Computed values

Formula & Space group & System & Functional & Remark & Result \\
\hline
Nb2WMo2 & C2/m & (110) surface, 12.7 Å film & PBEsol & - & average DOS within approximately ±0.2 eV of the Fermi level 0.779 states/eV per atom \\
TiPtSTe$_3$ & Pm, no. 6 & substitutional Sb impurity at the Te site (Sb$_{\mathrm{Te}}$) (site 2 of 3), 1 in 12 & LDA & - & average DOS within approximately ±0.4 eV of the Fermi level 0.299 states/eV per atom \\
PdAu & R$\bar{3}$m, no. 166 & - & WC & doubtful & average DOS within approximately ±0.4 eV of the Fermi level 0.641 states/eV per atom \\
HfSnSe4 & C2 & - & HSE06 & - & calculated VBM–CBM gap 1.69 eV \\
Ga$_2$Al$_4$SbPAs$_4$ & C222, no. 21 & - & PBE & - & ρ 4.010 g/cm³; average nearest-neighbor distance 2.469 Å; lattice parameter a 5.786 Å; unit-cell parameter b 17.31 Å; length of lattice vector c 5.786 Å; P–neighbour distance averaged over the 4 closest atoms 2.411 Å \\
SrInSn & P6$_3$/mmc, no. 194 & neutral missing Sn atom (v$_{\mathrm{Sn}}$), 36-atom cell & r²SCAN & - & average outward movement of the atoms coordinating the defect site -0.390 Å; maximum host-atom displacement 0.540 Å \\
(311) PdAl$_2$ surface & Fm$\bar{3}$m, no. 225 & 3.6 Å film & r²SCAN & doubtful & average DOS within approximately ±0.2 eV of the Fermi level 0.655 states/eV per atom \\
trigonal tellurium & P3$_1$21, no. 152 & substitutional I atom (I$_{\mathrm{Te}}$), 5.56% I & r2SCAN+D3(BJ) & - & lattice parameter a 4.443 Å; length of lattice vector c 6.067 Å; average distance from the impurity site to the 2 nearest atoms 3.100 Å; ΔV$_{atom}$/V$_{atom}$ 1.032 % \\
ZrMoSe$_2$Te$_2$ & Pm, no. 6 & neutral Se on the Te site (Se$_{\mathrm{Te}}$) (3-fold site), 24-atom cell, from the pure elements & r2SCAN+rVV10 & - & formation energy E$_f$ -0.65 eV \\
ordered TiCl$_{1.5}$Br$_{1.5}$ & R3, no. 146 & ultrathin sheet, 2 layers & optB88-vdW & - & calculated VBM–CBM gap 0.00 eV \\
(100) V$_3$B$_2$ surface & P4/mbm, no. 127 & 11.4 Å film & PBEsol & - & surface energy per unit area 4.30 J/m² \\
Na$_8$Tl$_2$Cl$_3$F$_5$Br$_2$ & Pm, no. 6 & - & PET-MAD-S 1.6 (machine-learned potential) & - & highest Γ-point phonon frequency of the simulation cell 326.5 cm⁻¹ \\
Si$_2$GeN$_4$ & Imma, no. 74 & neutral missing Si atom (v$_{\mathrm{Si}}$) (4-fold site), 28-atom cell, from the pure elements & PET-OMAD-S (machine-learned potential) & - & formation energy E$_f$ 10.02 eV \\
Sb$_2$Se$_2$Te & R$\bar{3}$m, no. 166 & ultrathin sheet, 3 layers & revPBE+D3(BJ) & - & cleaving energy 0.65 J/m² \\
GeSiO4 & C2 & (100) surface, 4.2 Å film & RPBE & - & E$_{vac}$ − E$_{CBM}$ 3.84 eV \\
Cu$_6$BrCl$_5$ & P31m, no. 157 & - & LDA & - & conduction-band effective mass 0.24 m₀ \\